{"compound": "TeS", "space_group": "P1", "method": "r2SCAN", "remark": "doubtful: it relaxed to a cell whose proportions differ from the given one's by over 8%", "calculated minimum vertical band gap [eV]": 1.405}
{"compound": "Lu3O4At", "space_group": "No. 123", "method": "HSE06", "calculated minimum vertical band gap [eV]": 2.659}
{"compound": "IrN2", "space_group": "P21/c", "system": "-2.25% biaxial strain in the (100) plane", "method": "r2SCAN", "calculated minimum vertical band gap [eV]": 1.060}
{"compound": "Yb4Sb2O", "space_group": "No. 139", "method": "HSE06", "remark": "4f levels left out", "calculated minimum vertical band gap [eV]": 1.490, "median optical transition energy [eV]": 4.477}